Computed values

compound	space group	method	minimal coincident interface area (MCIA) with GaN(0001) at 2% tolerance [Å²]	ε_misfit on GaN(0001) (best simple lattice match) [%]
TaNiB	Pnma, orthorhombic	r2SCAN meta-GGA	114	5.4